Computed values

Calculations on the (001) facet of monoclinic Si8TaW3 [C2/m, No. 12] (film thickness 7.9 Å) with PET-OMat-S (machine-learned potential) yield an E_surf of 2.16 J/m². With DFT (r2SCAN), we obtain for a C-for-Se substitution (6-fold site) in hexagonal Se4Ti3 [P63/m, No. 176] (on 1 of 16 sublattice sites) (remark: doubtful: the average over energy may be far from the value at the Fermi level itself, and can even change the other way) a near-Fermi-level density of states (DOS, window half-width ≈ 0.4 eV) of 0.600 states/eV per atom. With DFT (PBEsol), we obtain for a W-for-Zr substitution in cubic GaRhRuZr [F-43m, No. 216] (on 1 of 8 sublattice sites) a near-Fermi-level density of states (DOS, window half-width ≈ 0.4 eV) of 0.414 states/eV per atom. Calculations on the (10-10) facet of hexagonal CsI3V [P63/mmc, No. 194] (film thickness 13.8 Å) with HSE12 (remark: not the ground state) yield a computed bandgap of 4.24 eV.